First-principles data

Formula; Symmetry; Case; Functional; Result
LaAgZn₂; Fm-3m; neutral La monovacancy, 32-atom supercell; vdW-DF3-opt2; DOS within ~0.4 eV of E_F 0.579 states/eV per atom
Mg₂ZrPt₃; P4/mmm; -; HSE; DOS within ~0.4 eV of E_F 0.373 states/eV per atom
Zr₅C₄N; Immm; neutral Zr monovacancy (site 3 of 3), 30-atom supercell; LDA; DOS within ~0.4 eV of E_F 0.234 states/eV per atom
A15 Nb3Sn; Pm-3n; Ti substituting for Sn, 1 in 8; GGA-PBEsol; DOS within ~0.4 eV of E_F 1.086 states/eV per atom
B2 ruthenium monoaluminide; Pm-3m; substitutional Nb impurity at the Al site, 1 of 16 replaced; r2SCAN+SOC; DOS within ~0.4 eV of E_F 0.701 states/eV per atom
Mo₃ReS₆Se₂; Pmm2; neutral Mo monovacancy (next to 2 S and 4 Se), 24-atom supercell; LDA; DOS within ~0.4 eV of E_F 0.587 states/eV per atom
Mg₃Y₃Cu₂Zn; P31m; substitutional Pd impurity at the Cu site, 1 of 6 replaced; vdW-DF3-opt1; DOS within ~0.4 eV of E_F 0.767 states/eV per atom
CaHfZrIr₂; I-4m2; -; GGA-PBEsol; "DOS within ~0.4 eV of E_F 0.624 states/eV per atom; ΔH_mix relative to CaHf₂Ir₂ (I4/mmm) and CaZr₂Ir₂ (I4/mmm) 1.393 meV/atom"
ScZrZn₂; Fm-3m; neutral Zr-on-Sc antisite, 32-atom supercell; HSE12s; DOS within ~0.4 eV of E_F 0.597 states/eV per atom
Ba₅Ga₅Sn; P-6m2; substitutional Pb impurity at the Ga site (3-fold site), 1 of 20 replaced; r²SCAN; DOS within ~0.4 eV of E_F 0.331 states/eV per atom
SrMg₂Rh₂; I4/mmm; -; GGA-PBEsol; "DOS within ~0.4 eV of E_F 0.525 states/eV per atom; isotropic shear modulus μ (Hill approximation) 28.18 GPa; Young's modulus (Voigt–Reuss–Hill average) 74.60 GPa; single-crystal elastic constant C11 107.8 GPa; single-crystal elastic constant C12 32.91 GPa; single-crystal elastic constant C13 62.20 GPa"
InAl₅N₅As; P3m1; neutral N monovacancy (site 2 of 5), 36-atom supercell; SCAN; DOS within ~0.4 eV of E_F 0.184 states/eV per atom
GdNi2; Fd-3m; Ca substituting for Gd, 12.5% Ca; HSE; "DOS within ~0.4 eV of E_F 0.453 states/eV per atom; spin polarization near E_F 44.94 %; total magnetization of the cell 48.09 μB; maximum atom-resolved spin moment 7.400 μB"
In₈N₃As₅; I-4m2; substitutional Se impurity at the As site (site 1 of 2), 1 of 10 replaced; HSE; DOS within ~0.4 eV of E_F 0.074 states/eV per atom
MnCo₂Al; P4/mmm; -; r²SCAN; "DOS within ~0.4 eV of E_F 0.642 states/eV per atom; spin polarization near E_F 24.51 %; maximum atom-resolved spin moment 3.033 μB"
CdSnAsSb; R3m; -; OFR2; DOS within ~0.4 eV of E_F 0.104 states/eV per atom